Calculated properties

| Formula | Space group | Case | Functional | Remark | Formation energy E_f [eV] |
|---|---|---|---|---|---|
| Al4PAs3 | Cm | neutral As vacancy (site 4 of 4), 32-atom cell, from the pure elements | GGA-PBEsol | doubtful: it includes the strain energy of another functional's geometry | 3.82 |
| YSc2Al3N6 | Cm | neutral Al vacancy (6-fold site), 24-atom cell, from the pure elements | PET-OMat-S+D3(BJ) (machine-learned potential) | - | 6.86 |
| ordered In₀.₁₂₅Ga₀.₁₂₅Al₀.₇₅N | Pm | neutral vacancy on the N sublattice (V(N)) (site 4 of 8), 32-atom cell, from the pure elements | SevenNet-l3i5+D3(BJ) (machine-learned potential) | - | 4.36 |
| InAl₂P₃ | P3m1 | neutral vacancy on the P sublattice (V(P)) (next to 3 Al and 1 In), under -2.4% of biaxial strain in the (0001) plane ({111} on the underlying cubic axes), 24-atom cell, from the pure elements | MACE-MPA-0+D3(BJ) (machine-learned potential) | - | 2.63 |
| TaSi₃C₄ | P3m1 | neutral vacancy on the Ta sublattice (V(Ta)), 32-atom cell, from the pure elements | MS2 | doubtful: it includes the strain energy of another functional's geometry | 3.44 |
| W2SSe3 | P3m1 | neutral Se vacancy (site 1 of 3), 24-atom cell, from the pure elements | LAK | doubtful: it includes the strain energy of another functional's geometry | 2.26 |
| A15 Mo₃Al | Pm3̄n | neutral antisite Mo on the Al sublattice (Mo(Al)), 32-atom cell, Mo-rich | PET-OMAD-S (machine-learned potential) | - | 0.64 |
| ordered WSe₀.₂₅S₁.₇₅ | Cm | neutral vacancy on the S sublattice (V(S)) (site 5 of 7), 24-atom cell, from the pure elements | PET-MAD-S 1.6+D3(BJ) (machine-learned potential) | - | 3.77 |